Computed values

Crystal  Symmetry  System  Method  Remark  Result
AlGa$_2$  P4/mmm  -  rev-vdW-DF2  -  V/N 19 A^3/atom
Cu$_3$Nb$_2$  Immm  lattice parameters set to Nb$_2$Pd$_3$ values  HSEsol  -  theoretical VBM–CBM gap 0.0 eV
SnHgAg$_2$STe$_3$  Cm  -  hybrid DFT (HSE06)  -  theoretical VBM–CBM gap 0.5 eV
PtMn$_3$  Pm$\bar{3}$m  -  optB86b-vdW  -  ΔH$_f$ -0.1 eV/atom
GaInCuLiTe$_4$  I$\bar{4}$  -  PET-OMat-S (machine-learned potential)  -  B$_0$ 34 GPa
ordered Zn$_{0.5}$Cd$_{0.25}$Hg$_{0.25}$S$_{0.75}$Se$_{0.25}$  Amm2  -  Stillinger-Weber (force field)  -  lowest ω$_{opt}$(Γ) (< 0 if imaginary) 59.46 1/cm
Nb$_2$TaTiC$_2$  P3m1  -  PET-OMAD-S (machine-learned potential)  -  VRH shear modulus G 72.45 GPa; isotropic Young's modulus in the Voigt–Reuss–Hill (VRH) scheme 192.2 GPa; C11 362.8 GPa; C12 96.57 GPa; C13 105.2 GPa; C33 320.2 GPa
NbYN$_2$  P6$_3$/mmc  -  PET-OMAD-S (machine-learned potential)  -  ΔH$_f$ -1.7 eV/atom
MoZrSe$_3$Te  P3m1  [1$\bar{1}$00], [0001] shear strain component = +3%  rVV10  -  theoretical VBM–CBM gap 0.0 eV
Ti$_2$N (dititanium nitride)  P$\bar{3}$m1  [11$\bar{2}$0], [1$\bar{1}$00] shear strain component = +2.4%  GFN1-xTB (tight binding)  without LO-TO splitting  highest Γ-point phonon frequency 365 1/cm
Sc4In2AlN7  R3m  -  hybrid DFT (HSE06)  -  theoretical VBM–CBM gap 2.1 eV
BiAlO2S  P4mm  -  HISS  -  V/N 15 A^3/atom